Simulation summary

1. monoclinic ZrSi2 in C2/c, lead replacing silicon (next to 4 Si and 4 Zr), 1 in every 20 substituted: PET-MAD-S 1.6 (machine-learned potential) substitutional energy 1.45 eV
2. rhombohedral Sc4RhNi2 in R-3m, neutral scandium-site vacancy (11-fold site), supercell of 28 atoms: r2SCAN+rVV10 density of states within about 0.4 eV of the Fermi energy 0.617 states/eV per atom
3. hexagonal Rh3In in P63/mmc: r2SCAN density of states within about 0.4 eV of the Fermi energy 0.912 states/eV per atom
4. rhombohedral Ga4Al2PAs5 in R3, germanium replacing phosphorus, 1 in every 4 substituted: PBEsol substitutional energy 1.34 eV
5. SrLa2InN in P4/mmm, neutral N vacancy, 30-atom cell: HSE06 density of states within about 0.4 eV of the Fermi energy 0.432 states/eV per atom
6. RbIF, (101) slab, ~8 Å thick, indexed on the ordered crystal's axes, outermost Rb replaced by Na: HISS E_vac − E_CBM 3.11 eV
7. orthorhombic ordered Mg2.5Zn0.5Ag in Pbam, nickel replacing zinc, 1 in every 4 substituted: PBEsol substitutional energy -0.08 eV
8. rhombohedral In8Al15GeP24 in R3: r2SCANh calculated width of the largest electronic gap close to E_F 1.444 eV, calculated HOMO-LUMO energy gap ΔE_HL 0.519 eV, highest spin magnetic moment among all atomic sites 0.155 μ_B
9. PdSnSe3, phosphorus replacing selenium (next to 3 Pd) in a sheet, 1 in every 12 substituted: r2SCAN unit-cell edge length a 3.815 Å, b-axis lattice constant 6.586 Å, distance between the outermost atomic planes 6.333 Å, average distance from the impurity site to the 3 nearest atoms 2.499 Å, relative variation of the area per atom -0.672 %
10. TiMo4S8Se2, atomically thin sheet: r2SCAN (remark: doubtful) E_vac − E_CBM 5.68 eV
11. orthorhombic BaHfS3 in Cmcm: PET-OMAD-S (machine-learned potential) (remark: without LO-TO splitting) highest phonon wavenumber at q = 0 (without LO–TO splitting) 322 cm-1
12. TiV3 in P4/nmm: PBEsol volume per atom 13.9 A^3/atom